Simulation summary

When the (112̄0) rhombohedral Al₃In₂P₄Sb surface (R3m, no. 160) (film thickness 6.1 Å) is calculated with DFT (r2SCAN), the surface energy per unit area is 0.79 J m⁻².

We ran GAM on the (001) monoclinic TiRbSe₂ surface (C2/c, no. 15) (film thickness 11.0 Å) and found that its net spin moment is 0.25 Bohr magnetons per atom.

When cubic Co₇Nb (Fm3̄m, no. 225) is calculated with DFT (LDA), the D(E) averaged from about 0.4 eV below to about 0.4 eV above EF is 1.438 states/eV per atom, the spin polarization near EF is -20.47 % and the largest local magnetic moment (spin contribution) is 1.420 μB.

We ran PBEsol+DMFT on cubic Ru₆Hf₂C (Fm3̄m, no. 225) and found that its largest lasting magnetic moment of any d shell in the paramagnetic regime is 0.096 μB, its largest instantaneous d-electron local moment is 1.521 μB and its quasi-particle mass in units of the bare band mass is 1.153.

We ran DFT (r2SCAN) on the (001) tetragonal NbScGe surface (I4/mmm, no. 139) (film thickness 22.2 Å) and found that its work function φ is 2.88 eV.

When Si-site Sn (Sn_Si) (9-fold site) in hexagonal Pd₆LaSi₄ (P6̄m2, no. 187) (1 out of 12) is calculated with TM, the D(E) averaged from about 0.4 eV below to about 0.4 eV above EF is 0.459 states/eV per atom.

We ran hybrid DFT (HSE06) on monoclinic Sn₂Ge₆Se₃Te₅ (Pm, no. 6) and found that its calculated occupied-unoccupied gap is 0.000 eV.

We ran DFT-PBEsol on the (100) tetragonal BaLi₂SiTe₄ surface (I4̄2m, no. 121) (film thickness 3.7 Å) and found that its ionization potential (IP) is 5.37 eV.

When Ga-site Ti (Ti_Ga) in chalcopyrite GaCuSe₂ (1 out of 8) is calculated with PBEsol+SOC, the total spin magnetic moment of the cell is 0.924 μB, the largest local magnetic moment (spin contribution) is 0.753 μB and the maximum magnitude of the site-projected orbital moment is 0.024 μB.

When the (100) surface of In4AlSb5 (I-4m2) (9.1 Å film) is calculated with DFT (r2SCAN), the calculated energy band gap is 1.01 eV.

We ran DFT (r2SCAN) on the (100) orthorhombic AlGaNAs surface (Pmn2₁, no. 31) (film thickness 8.7 Å) and found that its ionization potential (IP) is 5.30 eV.

When the (100) tetragonal RhLaAsO surface (P4/nmm, no. 129) (film thickness 8.2 Å) is calculated with DFT (r2SCAN), the D(E) averaged from about 0.2 eV below to about 0.2 eV above EF is 0.200 states/eV per atom.